First-principles data

| Crystal | System | Method | Remark | Result |
|---|---|---|---|---|
| bare C54-TiSi2(001) | H2O adsorbed on a full inhibitor layer of butylphosphonic acid (bound by BuPO3H2 → PC4H10O3* + H*; 3.8 per nm²), 1.57 nm² cell | r2SCAN+rVV10 | includes a rearrangement of the surface; the slab has a lower form | shortest distance from the molecule's O to the surface's Ti 2.13 Å; shortest distance from the molecule's H to the surface's O 1.62 Å; elongation of the molecule's most stretched O-H bond on adsorption 4 %; net Bader charge of the adsorbed molecule 0.01 e |
| OH-terminated amorphous HfO$_2$ (6.7 OH nm⁻²) | reaction O-H* + Hf(NO3)4 → O-Hf(NO3)3* + HNO3 at a full inhibitor layer of acetylacetone (enol) (bound by Hacac + OH* → C5H7O2* + H2O; 3.3 per nm²), in-plane cell area 1.19 nm² | r2SCAN+rVV10 | not checked against measurements; one patch of a glass that a learned potential made; the inhibitors move aside, over an unknown barrier | reaction energy (from the separated reactants to the adsorbed products) -0.11 eV; reaction energy (from the separated reactants to the separated products) 0.79 eV |
| Pt(111) (clean surface) | HfCl4 adsorbed on a full inhibitor layer of pyridine (bound by pyridine → C5H4N* + ½ H2; 4.2 per nm²), in-plane cell area 1.67 nm² | optB88-vdW//r2SCAN+rVV10 | not checked against measurements | molecular adsorption energy (negative if bound) -0.61 eV |
| Cu(100) (clean surface) | bis(ethylcyclopentadienyl)ruthenium adsorbed on a full inhibitor layer of (dimethylamino)trimethylsilane (bound by SiMe3(NMe2) → SiC5H14N* + ½ H2; 2.0 per nm²), less one molecule per cell,, in-plane cell area 1.01 nm², pressure of the gas 10 Pa | transition-state theory on r2SCAN+rVV10 | not checked against measurements; crowded by its periodic images; with estimated vibrations | log10 of the equilibrium fractional coverage by the intact molecule, ignoring reactions (250 °C) -4.3 |
| α-cristobalite SiO$_2$(101) with 4.9 Q³ silanols per nm² | reaction O-[C3H9Si]* + MoCl5 → O-MoCl4* + [C3H9Si]Cl at a full inhibitor layer of (dimethylamino)trimethylsilane (bound by SiMe3(NMe2) + H* → SiC3H9* + C2H7N; 2.5 per nm²), less one molecule per cell,, in-plane cell area 1.63 nm² | HSE06-D3(BJ)//r2SCAN+rVV10 | not checked against measurements | reaction energy (from the separated reactants to the adsorbed products) -0.14 eV; reaction energy (from the separated reactants to the separated products) -0.38 eV |
| amorphous WO3 with 4.1 OH per nm² (a model of tungsten's native oxide) | reaction O-H* + HfCl4 → O-HfCl3* + HCl at a full inhibitor layer of butylphosphonic acid (bound by BuPO3H2 + OH* → PC4H10O3* + H2O; 1.4 per nm²), 1.46 nm² cell | rev-vdW-DF2//r2SCAN+rVV10 | not checked against measurements; one patch of a glass that a learned potential made | transition-state energy (relative to the separated reactants) -0.20 eV; activation barrier (from the adsorbed state) 0.76 eV; shift of the transition-state energy by the inhibitor (inhibited less uninhibited surface, each at its best site) 0.41 eV; reaction energy (from the separated reactants to the adsorbed products) -0.87 eV; reaction energy (from the separated reactants to the separated products) -0.54 eV |
| clean NiSi(010) (Pnma setting, b the shortest axis) | reaction Ru(EtCp)2 → C14H17Ru* + H* (by C-H scission; Ru(EtCp)2 = bis(ethylcyclopentadienyl)ruthenium) at a full inhibitor layer of aniline (bound by aniline → C6H6N* + H*; 2.7 per nm²), less one molecule per cell,, in-plane cell area 1.13 nm² | optB88-vdW//r2SCAN+rVV10 | not checked against measurements; crowded by its periodic images; the slab has a lower form | activation barrier (from the adsorbed state) 1.40 eV |
| TiN(111) + 1 ML O (next-layer N sites) + 1/3 ML H (on O) | reaction O-H* + Mo(C6H6)2 → O-Mo(C6H6)(C6H6·H)*, in-plane cell area 0.93 nm² | RPBE//r2SCAN+rVV10 | r2SCAN+rVV10 missed its lab check on barriers; a lower path may exist; the path was followed in a higher electronic state | activation barrier (from the adsorbed state) 2.39 eV |
| (2×1)-reconstructed Si(100) with each dimer capped by one NH$_2$ and one H (NH$_2$ groups all on the same side of the row) | reaction Si-H* + Ru(dmbd)(CO)3 → Si-Ru(CO)3(dmbd·H)* (Ru(dmbd)(CO)3 = tricarbonyl(2,3-dimethylbutadiene)ruthenium), in-plane cell area 1.18 nm², pressure of the gas 10 Pa | transition-state theory on rev-vdW-DF2//r2SCAN+rVV10 | this method missed its lab check on sticking probabilities; the saddle may be that of another motion; with estimated vibrations | log10 of the rate constant of the reaction from the adsorbed state in s⁻¹ (250 °C) -2.9 |
| Mo(110) (clean surface) | reaction Mo(MeCp)(CO)2(NO) → O* + C8H7MoNO2* (Mo(MeCp)(CO)2(NO) = dicarbonyl(methylcyclopentadienyl)(nitrosyl)molybdenum) at a full inhibitor layer of aniline (bound by aniline → C6H6N* + ½ H2; 2.6 per nm²), in-plane cell area 1.54 nm² | r2SCAN+rVV10 | other bonds change too; the inhibitors move aside, over an unknown barrier | Bader charge of the reacting N atom at the transition state -0.89 e; Bader charge of the reacting O atom at the transition state -0.85 e |
| W(110) (clean surface) | MoOCl4 adsorbed on a full inhibitor layer of butanethiol (bound by BuSH → C4H9S* + ½ H2; 6.1 per nm²), less one molecule per cell,, in-plane cell area 1.48 nm² | transition-state theory on rev-vdW-DF2//r2SCAN+rVV10 | not checked against measurements; the reference layer relaxed to a lower form; with estimated vibrations | Arrhenius activation energy of molecular desorption (400 °C) 3.27 eV; log10 of the rate constant of molecular desorption in s⁻¹ (250 °C) -13.6; log10 of the rate constant of molecular desorption in s⁻¹ (400 °C) -6.5; log10 of the rate constant of molecular desorption in s⁻¹ (550 °C) -2.1 |
| a-Si$_3$N$_4$ with an areal density of 4.3 per nm² for NH$_2$ and 4.3 per nm² for NH | Mo(C6H6)2 adsorbed on a full inhibitor layer of acetylacetone (enol) (bound by Hacac + NH2* → C5H7O2* + NH3; 3.4 per nm²), in-plane cell area 1.16 nm² | r2SCAN+rVV10 | not checked against measurements; a structure isn't fully relaxed; one patch of a glass that a learned potential made; the slab has a lower form | molecular adsorption energy (negative if bound) -0.62 eV |
| native-oxide model for ruthenium consisting of a disordered RuO$_2$ layer on Ru(0001) with 3.8 OH per square nanometre | reaction O-H* + Mo(NtBu)2(NMe2)2 → O-Mo(NtBu)2(NMe2)* + HNMe2 (Mo(NtBu)2(NMe2)2 = bis(tert-butylimido)bis(dimethylamido)molybdenum), in-plane cell area 1.57 nm² | r2SCAN+rVV10 | one patch of a glass that a learned potential made | H-N distance at the transition state (a bond that the reaction forms) 1.38 Å; Mo-O distance at the transition state (a bond that the reaction forms) 2.08 Å; O-H distance at the transition state (a bond that the reaction breaks) 1.12 Å; Mo-N distance at the transition state (a bond that the reaction breaks) 2.13 Å; lower bound on the transition state's imaginary frequency 524 cm-1; zero-point correction to the transition-state energy (relative to the separated reactants) 0.07 eV |
| clean (0001) surface of cobalt in comparison with amorphous SiO$_2$ bearing 4.1 OH per square nanometer | initial uptake of (2,4-dimethylpentadienyl)(ethylcyclopentadienyl)ruthenium with no inhibitor, under 10 Pa of precursor | transition-state theory on r2SCAN+rVV10 (no better than guessing on published processes) | this method missed its lab check on sticking probabilities; first steps on ideal surfaces, not a film's selectivity; one patch of a glass that a learned potential made; the limits are for a further step that takes 1 s or no time; the slab has a lower form; this approach missed its lab check on selectivity; uptake on SiO2 is rough | lower limit of log10 of the uptake rate on Co(0001) over that on SiO2 (150 °C) 0.0; upper limit of log10 of the uptake rate on Co(0001) over that on SiO2 (150 °C) 7.8 |
| Ru(0001) (clean surface) | tris(acetylacetonato)ruthenium adsorbed on a full inhibitor layer of (dimethylamino)trimethylsilane (bound by SiMe3(NMe2) → SiC5H14N* + ½ H2; 1.9 per nm²), in-plane cell area 1.57 nm² | transition-state theory on rev-vdW-DF2//r2SCAN+rVV10 | not checked against measurements; with estimated vibrations | Arrhenius activation energy of molecular desorption (250 °C) 0.73 eV; log10 of the rate constant of molecular desorption in s⁻¹ (150 °C) 10.9; log10 of the rate constant of molecular desorption in s⁻¹ (250 °C) 12.6 |
| 4H-SiC(0001) surface with one OH group bonded to each topmost Si | reaction Ru(PhEt)(Et-chd) → Ru(PhEt)* + Et-chd (with further changes of bonds; Ru(PhEt)(Et-chd) = (1-ethyl-1,4-cyclohexadiene)(ethylbenzene)ruthenium), in-plane cell area 0.98 nm², pressure of the gas 10 Pa | transition-state theory on r2SCAN+rVV10 | this method missed its lab check on sticking probabilities; a lower path may exist; from a constrained structure, not a true saddle; on the hexagonally stacked one of this polytype's two terraces; with estimated vibrations | log10 of the reaction probability per collision (250 °C) -23.7 |
| wurtzite-structure (B4) CoO(0001) with 5.7 bridging OH per nm², standing in for the native oxide of cobalt | reaction [C4H9S]* + MoO2Cl2 → Cl* + [C4H9S]MoO2Cl at a full inhibitor layer of butanethiol (bound by BuSH + OH* → C4H9S* + H2O; 5.7 per nm²), less one molecule per cell,, in-plane cell area 1.40 nm², pressure of the gas 10 Pa | transition-state theory on optB88-vdW//r2SCAN+rVV10 | not checked against measurements; from a constrained structure, not a true saddle; its electronic state is in doubt; the top may be a constrained point on the way into the layer; this method nearly closes the oxide's gap; with estimated vibrations | log10 of the rate constant of the reaction from the adsorbed state in s⁻¹ (400 °C) 4.2 |
| θ-TaN(0001) with 1 ML NH on the next-layer N sites | reaction N-H* + Ru(EtCp)2 → N-Ru(EtCp)* + EtCpH (Ru(EtCp)2 = bis(ethylcyclopentadienyl)ruthenium), in-plane cell area 0.89 nm², pressure of the gas 10 Pa | transition-state theory on r2SCAN+rVV10 | not checked against measurements; its electronic state is in doubt | Arrhenius activation energy of desorption of the gaseous product (250 °C) 0.63 eV; log10 of the prefactor of desorption of the gaseous product in s⁻¹ (250 °C) 17.0; log10 of the rate constant of desorption of the gaseous product in s⁻¹ (250 °C) 11.0 |
| Si$_{0.5}$Ge$_{0.5}$(100)-(2×1) with one H on each dimer atom versus amorphous SiO$_2$ with 4.1 OH per nm² | initial uptake of B2H6 with no inhibitor, under 10 Pa of precursor | transition-state theory on r2SCAN+rVV10 (no better than guessing on published processes) | this method missed its lab check on sticking probabilities; first steps on ideal surfaces, not a film's selectivity; one patch of a glass that a learned potential made; the slab has a lower form; this approach missed its lab check on selectivity; uptake on H-terminated SiGe may be too low | log10 of the uptake rate on H-terminated SiGe over that on SiO2 (400 °C) -2.7; log10 of the uptake rate on H-terminated SiGe over that on SiO2 (500 °C) -2.2; log10 of the uptake rate on H-terminated SiGe over that on SiO2 (600 °C) -1.8 |
| CoSi$_2$(111) (bare, Si-Co-Si termination) | reaction MoCl5 → MoCl4* + Cl*, in-plane cell area 1.10 nm² | rev-vdW-DF2//r2SCAN+rVV10 | not checked against measurements | reaction energy (from the separated reactants to the adsorbed products) -2.64 eV |
| Co(0001) (clean surface) | reaction Mo(PhEt)2 → Mo(PhEt)* + PhEt* (Mo(PhEt)2 = bis(ethylbenzene)molybdenum), in-plane cell area 1.47 nm² | r2SCAN+rVV10 | not checked against measurements; a structure isn't fully relaxed | reaction energy (from the separated reactants to the adsorbed products) -3.21 eV |
| a-Si$_2$N$_2$O with NH$_2$, OH and NH surface densities of 1.7, 3.4 and 3.4 nm⁻² | (1-ethyl-1,4-cyclohexadiene)(ethylbenzene)ruthenium adsorbed, in-plane cell area 1.18 nm² | r2SCAN+rVV10 | not checked against measurements; one patch of a glass that a learned potential made; the slab has a lower form | molecular adsorption energy (negative if bound) -0.98 eV |
| amorphous MoO3 with 4.1 OH per nm² (a model of molybdenum's native oxide), carrying the product of Mo(MeCp)(CO)2(NO) → Mo(MeCp)(CO)(NO)* + CO | reaction Mo(MeCp)(CO)(NO)* + H2 → MoH(MeCp)(CO)(NO)* + H* (with that H on an atom that held the fragment, with further changes of bonds), in-plane cell area 1.46 nm² | rev-vdW-DF2//r2SCAN+rVV10 | not checked against measurements; a spin crossing wasn't calculated; one patch of a glass that a learned potential made; the precursor's own reaction is doubtful | activation barrier (from the adsorbed state) 1.02 eV; transition-state energy (relative to the separated reactants) 0.94 eV |
| hydroxylated hexagonal La2O3(0001), with 10.0 OH per nm² | reaction MoO2Cl2 → MoO2Cl* + Cl*, 1.20 nm² cell | rev-vdW-DF2//r2SCAN+rVV10 | not checked against measurements; other bonds change too; the product is barely a minimum; the slab has a lower form; the surface has many forms, and lower ones may exist | reaction energy (from the separated reactants to the adsorbed products) -2.71 eV |